Calculated properties

compound & symmetry & functional & result \\
\hline
Co5Ge & Cmmm & DFT (PBEsol) & resistivity at 300 K (a) 15 μΩ cm; resistivity at 300 K (b) 18 μΩ cm; resistivity at 300 K (c) 11 μΩ cm \\
HfGeS & P4/nmm & r2SCAN meta-GGA & resistivity at 300 K (a) 15 μΩ cm; resistivity at 300 K (c) 160 μΩ cm \\
YVB4 & Pbam & DFT (PBEsol) & resistivity at 300 K (a) 62 μΩ cm; resistivity at 300 K (b) 46 μΩ cm; resistivity at 300 K (c) 28 μΩ cm \\
HfTe4 & P4/mcc & r2SCAN meta-GGA & resistivity at 300 K (a) 65 μΩ cm; resistivity at 300 K (c) 140 μΩ cm \\
ordered Sc1.5In0.5N & P6_3/mmc & r2SCAN meta-GGA & resistivity at 300 K (a) 12 μΩ cm; resistivity at 300 K (c) 190 μΩ cm \\
SrPd2In5 & Immm & r2SCAN meta-GGA & resistivity at 300 K (a) 12 μΩ cm; resistivity at 300 K (b) 20 μΩ cm; resistivity at 300 K (c) 16 μΩ cm \\
DyPt4In4 & P6_3/mmc & r2SCAN meta-GGA & resistivity at 300 K (a) 11 μΩ cm; resistivity at 300 K (c) 45 μΩ cm \\
CaPdAl & Pbcm & r2SCAN meta-GGA & resistivity at 300 K (a) 48 μΩ cm; resistivity at 300 K (b) 11 μΩ cm; resistivity at 300 K (c) 22 μΩ cm \\
SmAuSb2 & P4/nmm & r2SCAN meta-GGA & resistivity at 300 K (a) 20 μΩ cm; resistivity at 300 K (c) 92 μΩ cm \\
LaNi2B2C & I4/mmm & r2SCAN meta-GGA & resistivity at 300 K (a) 15 μΩ cm; resistivity at 300 K (c) 25 μΩ cm \\
Fe2Si & P-3m1 & DFT (PBEsol) & resistivity at 300 K (a) 17 μΩ cm; resistivity at 300 K (c) 390 μΩ cm \\
Y3RhAu2In3 & P-62m & PBEsol with spin–orbit coupling & resistivity at 300 K (a) 91 μΩ cm; resistivity at 300 K (c) 33 μΩ cm \\